formula & functional & work of separation [J/m²] & shortest distance across [Å] & interface dipole [eV] \\
\hline
R-3m GeSb2Te4(0001) on P4/nmm BiOF(001) & r²SCAN+rVV10 & 0.313 & 3.41 & -0.0930 \\